## YScSb in P4/nmm, no. 129
GGA-PBEsol results
elastic stiffness c33: 158.6 GPa
elastic stiffness c44: 40.16 GPa
Voigt-Reuss-Hill Poisson ratio ν_VRH: 0.255
speed of sound (longitudinal, polycrystalline): 4.876 km/s
S-wave velocity of the polycrystalline material: 2.797 km/s
Debye temperature Θ_D from the average sound velocity: 317.3 K

## Pt5Se9Te in Cm, -3.6% uniaxial strain along [001], other dimensions held
r²SCAN+D3(BJ) results
⟨d_NN⟩: 2.502 angstrom
distance from platinum to the closest atom in its first coordination shell: 2.484 angstrom
d_max from Pt to its first coordination shell: 2.625 angstrom